crystal & system & functional & remark & electronic energy ΔE of the prereaction complex referenced to the free reactants [kJ/mol] & electronic energy of the first transition state (Si-F bond formation) relative to the separated reactants [kJ/mol] & electronic energy of INT (adduct) relative to infinitely separated reactants [kJ/mol] & relative electronic energy of TS2 (Si-Si breaking and 2 H transfers) vs. separated reactants [kJ/mol] & relative electronic energy of the product complex (separated reactants set to zero) [kJ/mol] \\
\hline
Si-Si bond cleavage in Si(SiH$_3$)(OH)$_2$-SiH$_3$ (a cluster model of silicon) by HF in aqueous solution & 4 additional explicit water molecules, 1 M etchant, associative mechanism & ωB97M-V/SMD//B3LYP-D4 & this method missed its lab check & -43.5 & -12.7 & -28.6 & 3.9 & -171.4 \\